Q: What does LDA give for F on Si(111) at +1% strain (remark: counted from the hydrogen-terminated face)?
A: The added surface stress is -0.354 N/m.